Calculated properties

* (Ta0.625Nb0.375)2O5 in C2/c, no. 15, random solid solution: r2SCAN mixing energy 1.2 meV/atom, interaction parameter 0.017 eV per shared site, density 7.43 g/cm³, volume above Vegard's law 0.0 %
* HgZnSe (Hg content 48.6%) in F-43m, no. 216, random solid solution: r²SCAN+rVV10 mixing energy 12.5 meV/atom, interaction parameter 0.100 eV per shared site, density 6.88 g/cm³, volume above Vegard's law -0.5 %
* Pb0.743Cd0.257Te in Fm-3m, no. 225, random solid solution: r²SCAN+rVV10 (remark: The semilocal gap was 0.16 eV narrower at other k-points than at the end members' valleys, so the gap is too wide by about that) mixing energy 8.5 meV/atom, interaction parameter 0.089 eV per shared site, density 7.95 g/cm³, volume above Vegard's law 0.0 %
* Pb0.756Ca0.244Se in Fm-3m, no. 225, random solid solution: r²SCAN+rVV10 mixing energy 11.8 meV/atom, interaction parameter 0.128 eV per shared site, density 7.20 g/cm³, volume above Vegard's law 0.6 %
* Ti2In0.75Al0.25N in P63/mmc, no. 194, random solid solution: r2SCAN mixing energy 5.2 meV/atom, interaction parameter 0.111 eV per shared site, density 6.01 g/cm³, volume above Vegard's law 0.0 %
* Mo(Se0.9395Te0.0605)2 in R3m, no. 160, random solid solution: r²SCAN+rVV10 mixing energy 3.9 meV/atom, interaction parameter 0.102 eV per shared site, density 6.84 g/cm³, volume above Vegard's law 0.4 %
* In0.369Ga0.631P in F-43m, random alloy: r²SCAN+rVV10 mixing energy 20.8 meV/atom, interaction parameter 0.179 eV per shared site, density 4.44 g/cm³, volume above Vegard's law -0.1 %
* NbV0.25P0.75O5 in Pnma, random alloy: r2SCAN mixing energy 4.2 meV/atom, interaction parameter 0.157 eV per shared site, density 3.38 g/cm³, volume above Vegard's law -2.8 %